Computed values

We ran ωB97M-V without VV10//ωB97X-D3(BJ) on gaseous W(OMe)4 (name: tetramethoxotungsten) and found that its dipole moment μ is 1.59 D.
When water-induced Si–C bond rupture in a low-κ organosilicate modeled as a SiF₃-CH₃ cluster in aqueous solution (no further explicit waters, etchant at 1 mol/L, direct path with no adduct) is calculated with ωB97M-V/SMD//B3LYP-D4 (remark: this method missed its lab check), the E_elec(RC) rel. to isolated reactants is -6.1 kJ mol⁻¹, the electronic energy of the transition state relative to the separated reactants (Si-O forms, Si-C breaks and H transfer) is 172.3 kJ/mol and the electronic energy of the post-reaction complex with respect to the separated reactants is -80.9 kJ mol⁻¹.
When Rh(cyclo[CH2CH2CHCHCH2CHCHCH])Cp adsorbed on Rh(211) is calculated with rev-vdW-DF2 (remark: some starts fell apart, so it may be short-lived), the shortest bond between an Rh atom of the adsorbate and an Rh atom of the surface is 2.57 angstrom, the nearest surface Rh distance from adsorbate C is 2.10 angstrom, the longest intra-adsorbate C-C bond length is 1.55 angstrom and the intramolecular Rh–C bond length of the adsorbed species is 2.14 angstrom.
When Si₃Ge (space group P-4m2) with 4.17% of the Si atoms replaced by Te (1.5×10²¹ cm⁻³) (ordered alloy, periodic array of neutral dopants, site beside 2 Si and 2 Ge, at the undoped r2SCAN lattice, site symmetry mm2, no spin-orbit coupling) is calculated with LAK on r²SCAN geometries (remark: the same calculation in HSE06 missed its lab check; another form is close in energy, and other methods may prefer it), the optical effective mass along the c axis (undoped host, rigid bands, same electron concentration) is 0.530 m_0 and the rigid-band optical mass m*_opt perpendicular to c of the undoped crystal at matched electron density is 0.445 m_0.
When a Hf atom (in C6H18HfN3; bonded to 3 N, and to 2 O of the surface) of the adsorbed product of the step O-H* + Hf(NMe2)4 → O-Hf(NMe2)3* + HNMe2 on (101̄0)-oriented AlN whose outermost Al atoms each carry one OH and whose outermost N atoms each carry one H (coverage 1.08 per nm²) is calculated with HSE06 ΔSCF on r²SCAN+rVV10 geometries (remark: not checked against measurements; the surface is metastable, as it has a lower form; the product may have lower forms; less sure for a transition metal in a compound), the Hf 4f7/2 core-level binding energy shift relative to hafnium bonded to 4 nitrogen atoms in gas-phase tetrakis(dimethylamido)hafnium is -0.48 eV.
When an In atom (neighbours O at 2.10, 2.16, 2.20, 2.22 and 2.57 Å; H at 1.91 Å; nearest metal In at 3.22 Å; 1.91 Å from the defect) at an O vacancy holding one H (charge +1; as H on metal; the missing O was bonded to 4 In; nearest metals In at 2.2 Å, In at 2.3 Å, In at 2.4 Å, In at 2.5 Å and In at 3.7 Å) in amorphous In-Ga-O with In:Ga = 1:1 is calculated with r²SCAN (remark: such values missed their lab check, which had only other elements; a learned potential made the glass), the ¹¹⁵In C_Q is 285 MHz and the EFG asymmetry parameter η is 0.29.
When the gas-phase reaction TiCl4 + Si(CH3)(OSiH3)3 → Ti(CH3)Cl3 + SiCl(OSiH3)3 (second reactant: a molecular model of a methyl; surface modeled: a low-k organosilicate) is calculated with PBE0-D3(BJ)//ωB97X-D3(BJ) (remark: not checked against measurements), the molar reaction enthalpy ΔrH at T = 298 K is 66.4 kJ mol⁻¹.
When C on Si's site next to O on N's site in beta-Si3N4 (P63/m) (charge -2, spin 1/2, on the N site with 3 Si at a mean 1.74 Å, about C1 symmetry, nucleus: Si with 4 N at 1.72 to 1.74 Å, 2.51 Å from the atom with the most spin) is calculated with r²SCAN on HSE06 geometries, the ∫(ρ↑ − ρ↓) dV over the atom's Voronoi cell is 0.007 electrons.
We ran RPBE//rev-vdW-DF2 on the elementary step CNC(CH₃)NC* → CNC(CH₂)NC* + H* at the Co/Si-terminated (100) surface of CoSi (remark: not checked against measurements) and found that its ΔE_rxn (species adsorbed separately) is 0.27 eV.
We ran scalar-relativistic CCSD(T) on a two-atom system of uncharged Al and Cl in free space (lowest electronic state found, relative to the separate atoms) (remark: not checked against measurements) and found that its V(r = 1.5 Å) is 2.683 eV, its V(r = 1.6 Å) is -0.585 eV and its V(r = 1.8 Å) is -3.911 eV.
We ran HSE06-D3(BJ)//r²SCAN+rVV10 on the reaction GeH4(g) → GeH3* + H* (dissociative adsorption) at facing atoms of two dimer rows (bare Si and bare Si) on clean Si(001)-2×1 (2.36 nm² cell) (remark: r2SCAN+rVV10 missed its lab check on barriers; a state with two lone dangling bonds may have a lower, spin-polarized form) and found that its transition-state energy relative to the adsorbed state is 0.01 eV, its apparent barrier referenced to separated reactants is -0.60 eV, its reverse reaction barrier is 1.56 eV and its overall energy barrier (largest rise from any state to a later one) is 0.01 eV.
When fragmentation of a free SiO molecule into atomic silicon and the O⁻ anion upon electron capture is calculated with CCSD(T)//ωB97X-D3(BJ) (remark: not checked against measurements), the thermochemical threshold Eth(0 K) is 6.73 eV.
We ran rev-vdW-DF2 on the CH₂CHCH₂ adsorbate on the Al/Ir-terminated IrAl(110) facet and found that its nearest surface Ir distance from adsorbate C is 2.18 angstrom, its maximum C-H bond length within the adsorbate is 1.10 angstrom and its longest intra-adsorbate C-C bond length is 1.49 angstrom.
When the oxidation of the Ge–Ge bond in the germanium cluster model GeHF₂–GeH₃ by HO₂⁻ in aqueous solution (3 further explicit waters, etchant at 1 mol/L, multistep oxidation) is calculated with LC-ωPBE-D3(BJ)/SMD//B3LYP-D4 (remark: this method missed its lab check), the Gibbs free energy of the reactant complex relative to the separated reactants at 25 °C is 22.2 kJ mol⁻¹, the Gibbs free energy of the intermediate (adduct) relative to the separated reactants at 25 °C is -24.2 kJ mol⁻¹, the free energy of the second transition state (Ge–O bond forming, Ge–Ge and O–O bonds breaking, hydrogen transfer) with respect to the isolated reactants at 25 °C is 88.8 kJ mol⁻¹ and the Gibbs free energy of the product complex relative to the separated reactants at 25 °C is -422.0 kJ mol⁻¹.
We ran RPBE//rev-vdW-DF2 on EtCp adsorbed on Si-terminated IrSi(011) (axes b < a < c) (remark: the same calculation in rev-vdW-DF2 missed its lab check) and found that its formation energy ΔEf with respect to gaseous CH₄ and H₂ is 7.88 eV.
When a (110) superlattice of rutile TiO2 and ZrO2 (2 and 2 cation planes in turn, stress-free, space group P-1, the ideal rutile cell's axes a ≤ b) is calculated with DFT-LDA (remark: the same calculation in r2SCAN+rVV10 missed its lab check; undoped rutile TiO2 comes out much too soft), the a-axis soft-mode frequency is 171 cm-1, the soft-mode frequency (E ∥ b) is 155 cm-1, the frequency of the soft mode polarized along c is 85 cm-1, the fraction of the a-axis ionic permittivity due to the soft mode is 0.46, the fractional soft-mode contribution to ε_ion along b is 0.10 and the relative weight of the soft mode in the phonon part of the permittivity (E ∥ c) is 0.27.